Computed values

We ran hybrid DFT (HSE06) on Ga2S2Te (space group I41md) and found that its calculated largest eigenvalue gap in the neighborhood of the Fermi level is 3.056 eV and its calculated energy gap between occupied and unoccupied states is 3.056 eV.